Simulation summary

## rutile O$_{2}$Sn in P4$_{2}$/mnm, No. 136, $\mathrm{Fe_{Sn}}$, total magnetic moment 3 μB for q = +1 and 4 μB for q = 0
DFT-HSE06 results
remark: a lower electronic state was found; such values missed their lab check
emission FWHM at 0 K for electron capture in charge state +1: 0.57 eV

## MgO in Fm-3m, Hg on Mg's site, net spin 1 μB at charge +1 and 0 μB at charge 0
DFT-HSE06 results
remark: such values missed their lab check
emission FWHM at 0 K for electron capture in charge state +1: 0.70 eV

## monoclinic O$_{2}$Zr in P2$_{1}$/c, No. 14, $\mathrm{Ba_{Zr}}$, total magnetic moment 1 μB for q = -1 and 0 μB for q = -2
DFT-r2SCAN results
remark: one charge is never the lowest (negative U); such values missed their lab check
emission FWHM at 0 K for electron capture in charge state -1: 0.57 eV

## sapphire (Al$_{2}$O$_{3}$), $\mathrm{Co_{Al}}$, total magnetic moment 1 μB for q = +1 and 0 μB for q = 0
DFT-r2SCAN results
remark: such values missed their lab check
emission FWHM at 0 K for electron capture in charge state +1: 0.68 eV

## c-Si, $\mathrm{N_{Si}}$-$\mathrm{B_{Si}}$ complex, total magnetic moment 0 μB for q = 0 and 1 μB for q = -1
DD-r2SCAN results
remark: such values missed their lab check
emission FWHM at 0 K for electron capture in charge state 0: 0.10 eV
0 K emission peak width (FWHM) for capture of a VBM hole by the -1 charge state: 0.13 eV

## monoclinic HfO$_{2}$, $\mathrm{H_{i}}$-$\mathrm{Sn_{Hf}}$ complex, total magnetic moment 0 μB for q = +1 and 1 μB for q = 0
HISS results
remark: one charge is never the lowest (negative U); the host also self-traps holes; such values missed their lab check
0 K emission peak width (FWHM) for capture of a VBM hole by the 0 charge state: 0.65 eV

## cubic In$_{2}$O$_{3}$, $\mathrm{C_{O}}$, μ$_{tot}$(q = +5) = 1 μB, μ$_{tot}$(q = +4) = 0 μB, q = +4 in a metastable atomic configuration
HISS results
remark: it has rearranged away from the named sites; one charge is never the lowest (negative U); the same atoms are lower as another defect; an unsure charge correction; the host also self-traps holes; such values missed their lab check
0 K emission peak width (FWHM) for capture of a VBM hole by the +4 charge state: 0.43 eV

## 4H-SiC in P63mc, Mg on Si's site next to P on C's site, on the quasi-cubic site of C and the quasi-cubic site of Si, net spin 2 μB at charge +1 and 1 μB at charge 0
HISS results
remark: the spin is unsure; such values missed their lab check
emission FWHM at 0 K for electron capture in charge state +1: 0.43 eV

## N$_{2}$OSi$_{2}$ in Cmc2$_{1}$, No. 36, $\mathrm{Cu_{Si}}$, total magnetic moment 2 μB for q = -1 and 1 μB for q = -2
HISS results
remark: such values missed their lab check
emission FWHM at 0 K for electron capture in charge state -1: 0.59 eV
0 K emission peak width (FWHM) for capture of a VBM hole by the -2 charge state: 0.57 eV

## HfO$_{4}$Zr in Pc, No. 7, $\mathrm{V_{O}}$-$\mathrm{Mg_{Hf}}$ complex, O site, 2 Hf + 2 Zr neighbours at a mean 2.19 Å, net moment 1 μB at charge -1 and 0 μB at charge -2, metastable form at charge -1
DFT-HSE06 results
remark: the host also self-traps holes; such values missed their lab check
0 K emission peak width (FWHM) for capture of a VBM hole by the -2 charge state: 0.49 eV

## cubic O$_{3}$Y$_{2}$ in Ia-3, No. 206, $\mathrm{Al_{Y}}$, Y site type: 6 × O at mean 2.28 Å, spin polarization 2 μB at q = +2 and 1 μB at q = +1
HISS results
remark: such values missed their lab check
emission FWHM at 0 K for electron capture in charge state +2: 0.58 eV

## cubic BN, $\mathrm{Fe_{B}}$, total magnetic moment 5 μB for q = 0 and 4 μB for q = -1
DFT-r2SCAN results
remark: such values missed their lab check
emission FWHM at 0 K for electron capture in charge state 0: 0.54 eV
0 K emission peak width (FWHM) for capture of a VBM hole by the -1 charge state: 0.53 eV

## wurtzite GaN in P6$_{3}$mc, No. 186, $\mathrm{P_{N}}$-$\mathrm{Ca_{Ga}}$ complex, μ$_{tot}$(q = +2) = 1 μB, μ$_{tot}$(q = +1) = 0 μB, q = +2 in a metastable atomic configuration
HISS results
remark: it has rearranged away from the named sites; one charge is never the lowest (negative U); such values missed their lab check
emission FWHM at 0 K for electron capture in charge state +2: 0.46 eV

## wurtzite AlN, $\mathrm{Na_{Al}}$, total magnetic moment 3 μB for q = +1 and 2 μB for q = 0
DFT-HSE06 results
remark: the spin is unsure; such values missed their lab check
emission FWHM at 0 K for electron capture in charge state +1: 0.40 eV

## monoclinic Ga$_{2}$O$_{3}$, $\mathrm{Ir_{Ga}}$, Ga site type: 6 × O at mean 2.00 Å, spin polarization 2 μB at q = +2 and 1 μB at q = +1
HISS results
remark: such values missed their lab check
emission FWHM at 0 K for electron capture in charge state +2: 0.53 eV

## rutile (O$_{2}$Ti), $\mathrm{Fe_{Ti}}$, total magnetic moment 4 μB for q = +2 and 3 μB for q = +1
HISS results
remark: one charge is never the lowest (negative U); the spin is unsure; a lower electronic state was found; depends on the cell's size; such values missed their lab check
emission FWHM at 0 K for electron capture in charge state +2: 0.54 eV

## zinc-blende AsGa, $\mathrm{Ir_{Ga}}$, total magnetic moment 1 μB for q = +1 and 2 μB for q = 0
DFT-HSE06 results
remark: the spin is unsure; such values missed their lab check
emission FWHM at 0 K for electron capture in charge state +1: 0.11 eV
0 K emission peak width (FWHM) for capture of a VBM hole by the 0 charge state: 0.11 eV

## tetragonal O$_{3}$SrTi in I4/mcm, No. 140, $\mathrm{Ru_{Ti}}$, total magnetic moment 2 μB for q = +2 and 3 μB for q = +1
DD-r2SCAN results
remark: a lower electronic state was found; depends on the cell's size; may include a distortion of the host itself; such values missed their lab check
emission FWHM at 0 K for electron capture in charge state +2: 0.53 eV

## zinc-blende CdTe in F-43m, No. 216, $\mathrm{Pd_{Cd}}$, total magnetic moment 3 μB for q = +1 and 2 μB for q = 0
HISS results
remark: such values missed their lab check
emission FWHM at 0 K for electron capture in charge state +1: 0.12 eV

## wurtzite OZn, $\mathrm{V_{O}}$-$\mathrm{Cu_{Zn}}$ complex, total magnetic moment 1 μB for q = +2 and 0 μB for q = +1
DFT-HSE06 results
remark: such values missed their lab check
0 K emission peak width (FWHM) for capture of a VBM hole by the +1 charge state: 0.43 eV

## cubic diamond (C), $\mathrm{V_{C}}$-$\mathrm{Si_{C}}$ complex, total magnetic moment 1 μB for q = -1 and 0 μB for q = -2
DFT-HSE06 results
remark: such values missed their lab check
emission FWHM at 0 K for electron capture in charge state -1: 0.22 eV
0 K emission peak width (FWHM) for capture of a VBM hole by the -2 charge state: 0.21 eV

## hafnon (HfO$_{4}$Si), $\mathrm{Sn_{Hf}}$, total magnetic moment 0 μB for q = 0 and 1 μB for q = -1
DFT-HSE06 results
remark: one charge is never the lowest (negative U); such values missed their lab check
0 K emission peak width (FWHM) for capture of a VBM hole by the -1 charge state: 0.65 eV

## ZrSiO4 in I41/amd, vacancy of O, net spin 1 μB at charge -1 and 0 μB at charge -2, in a metastable form at charge -1
DFT-HSE06 results
remark: the spin is unsure; a lower electronic state was found; such values missed their lab check
0 K emission peak width (FWHM) for capture of a VBM hole by the -2 charge state: 0.52 eV

## zinc-blende SZn, $\mathrm{Ti_{Zn}}$, total magnetic moment 1 μB for q = +1 and 2 μB for q = 0
DD-r2SCAN results
remark: such values missed their lab check
emission FWHM at 0 K for electron capture in charge state +1: 0.27 eV
0 K emission peak width (FWHM) for capture of a VBM hole by the 0 charge state: 0.27 eV

## β-N$_{4}$Si$_{3}$ in P6$_{3}$/m, No. 176, $\mathrm{Ta_{i}}$, total magnetic moment 2 μB for q = +1 and 1 μB for q = 0
HISS results
remark: such values missed their lab check
emission FWHM at 0 K for electron capture in charge state +1: 0.52 eV
0 K emission peak width (FWHM) for capture of a VBM hole by the 0 charge state: 0.55 eV

## zinc-blende GeSi, $\mathrm{Au_{Si}}$, atomically ordered alloy, net magnetization 2 μB/cell (q = +1), 1 μB/cell (q = 0)
DFT-HSE06 results
remark: the spin is unsure; a lower electronic state was found; such values missed their lab check
emission FWHM at 0 K for electron capture in charge state +1: 0.09 eV

## zinc-blende SeZn, $\mathrm{Sn_{Zn}}$, total magnetic moment 1 μB for q = +1 and 0 μB for q = 0
DFT-HSE06 results
remark: such values missed their lab check
emission FWHM at 0 K for electron capture in charge state +1: 0.22 eV
0 K emission peak width (FWHM) for capture of a VBM hole by the 0 charge state: 0.20 eV